Calculated properties

fct FePt, Cu substitutional on Fe (Cu_Fe), 1 in 16 / MACE-MPA-0 (machine-learned potential) / energy of substitution: 0.19 eV
V2WPd12 in I4/m / DFT-r2SCAN / volume per atom: 14.6 Å³/atom
Zr2TaRh in P4/mmm, Sn substitutional on Ta (Sn_Ta), 1 in 8 / rev-vdW-DF2 / density of states within about 0.4 eV of the Fermi energy: 0.916 states/eV per atom
LaPbO in P4/nmm / DFT-r2SCAN / volume per atom: 24.3 Å³/atom
(10-10) HfMoAs surface in P-62m, 12.2 Å film / DFT-PBEsol / specific surface energy: 2.26 J/m2
La3NiCu3 in C2/m / HSE12s / calculated band gap: 0.00 eV
SrAuAg in P-6m2 / DFT-r2SCAN / formation energy: -0.57 eV atom⁻¹
RaTe in Fm-3m / DFT-PBEsol / longitudinal sound velocity vl (polycrystalline): 2.828 km/s / polycrystalline transverse sound velocity: 1.579 km/s / elastic-constant Debye temperature TD: 146.5 K
Ti7Co6 in R-3m / SevenNet-0 (machine-learned potential) / volume per atom: 13.5 Å³/atom
(100) Zn2GaNO2 surface in Cmc21, 4.8 Å film / DFT (LDA) / E_vac − E_VBM: 5.76 eV
Hf3Sn2S5Se5 in P3m1, neutral S-on-Sn antisite (S_Sn) (site 2 of 2), 45-atom cell / r2SCAN+rVV10 / calculated widest gap in the density of states around EF: 0.765 eV / calculated energy separation between the highest filled and lowest empty states: 0.765 eV
NbAlF5 in C2/m / DFT-r2SCAN / volume per atom: 13.0 Å³/atom
NbB4 in C2/m / PET-OMat-S (machine-learned potential) / shear modulus (VRH average): 174.7 GPa / isotropic Young's modulus in the Voigt–Reuss–Hill (VRH) scheme: 417.9 GPa / ν (Hill average): 0.196 / longitudinal sound velocity vl (polycrystalline): 9.708 km/s / polycrystalline transverse sound velocity: 5.969 km/s / elastic-constant Debye temperature TD: 935.2 K
Ta4IrCo in P4/mcc, (101) surface, 7.8 Å film / DFT-PBEsol / vacuum work function: 4.48 eV
Li2Ti3O7 in P21/m, In substituting for Ti (site 3 of 3), 1 in 12 / DD-r2SCANH (remark: doubtful) / calculated widest gap in the density of states around EF: 3.165 eV
CuAl2O4 spinel, W substitutional on Al (W_Al), 1 in 16 / DFT (LDA) / density of states within about 0.4 eV of the Fermi energy: 0.493 states/eV per atom / spin polarisation in the vicinity of the Fermi level: -49.19 % / total magnetization of the cell: 4.726 Bohr magnetons / max. atomic spin moment ms: 0.457 Bohr magnetons
CaBi in P4/mmm, (110) surface, 5.2 Å film / PET-MAD-S 1.6 (machine-learned potential) / specific surface energy: 0.56 J/m2
WRu12 in Im-3 / HISS / calculated band gap: 0.00 eV
(100) BaBF5 surface in Pmn21, 9.9 Å film / DFT-HSE06 / specific surface energy: 0.29 J/m2
LiFeHfTiO6 in R3 / DFT-HSE06 / magnetic moment: 0.50 μB per atom
Fe2Ni7 in P-62m, neutral Ni-on-Fe antisite (Ni_Fe), 27-atom cell / DFT-PBEsol / density of states within about 0.4 eV of the Fermi energy: 1.154 states/eV per atom / spin polarisation in the vicinity of the Fermi level: -54.03 % / total magnetization of the cell: 26.9 Bohr magnetons / max. atomic spin moment ms: 2.717 Bohr magnetons
CsSnF2Br in Cm, neutral vacant F site (Va_F), 35-atom cell, from the pure elements / DFT-PBEsol / defect formation enthalpy ΔHf: 4.76 eV
(101) Sr5AgZn4 surface in P4/mmm, 3.7 Å film / HISS / vacuum work function: 2.98 eV
LiCuIn2S4 in I-4, neutral vacant Li site (Va_Li), 40-atom cell / DFT-r2SCAN / average outward displacement of the defect's nearest neighbors: -0.074 angstrom / maximum host-atom displacement: 0.076 angstrom